Calculated properties

## Ir3 Rh3 W2 (P-6m2), 193Ir Mössbauer spectrum
r2SCAN results
Ir isomer shift δ (vs. Ir metal): 0.66 mm/s

## Ir1 Pd1 Se6 (P-1)
r2SCAN+rVV10 results
electron effective mass in a direction tilted 7 degrees from the a axis: 1.4 m₀
electron effective mass along a direction 24° from [111]: 2.4 m₀
electron effective mass along a direction 21° from [01−1]: 5.7 m₀

## Co2 Fe2 Ni5 (C2/m)
r2SCAN results
ΔH<sub>f</sub>: -0.05 eV per atom

## F6 Mg1 Ni1 (R-3)
r2SCAN + spin-orbit coupling results
r2SCAN gap with SOC: 2.13 eV